First-principles data

crystal; symmetry; case; theory; remark; result
BFO (BiFeO3); P4mm, no. 99; +1.2% uniaxial strain along [110]; r2SCAN+rVV10; -; average lateral strain -0.427 %
PtIrMnTi; Pmmm, no. 47; on the lattice of TiMnCoPt; GGA-PBEsol; doubtful; "E_MCA (positive: easy axis, negative: easy plane) -0.055 meV/atom; volumetric magnetocrystalline anisotropy K_mc (positive for easy axis, negative for easy plane) -0.677 MJ/m³"
LiAlO2; I-42d; -; DSH; -; calculated electronic band gap 9.09 eV
CdCu2SiTe4; Aem2, no. 39; -; r²SCAN; -; bulk modulus 49 GPa
CrNb5HfN7; I4mm, no. 107; -; MACE-MPA-0 (machine-learned potential); -; "elastic constant C44 26.82 GPa; VRH Poisson's ratio 0.383"
AuGaSSe; P3m1; -; rev-vdW-DF2; -; "mean density of states in a window of roughly ±0.2 eV centred on E_F 0.716 states/eV per atom; average electron speed at the Fermi level 3.917 10⁵ m/s; elastic constant C11 51.93 GPa; elastic constant C12 22.54 GPa; elastic constant C13 27.95 GPa; elastic constant C33 68.02 GPa"
AuAlMn2; P4/mmm, no. 123; -; DFT-LDA; -; magnetic moment 1.29 μ_B/atom
SbTlF6; R-3; -; GGA-PBEsol; -; calculated smallest direct gap 4.040 eV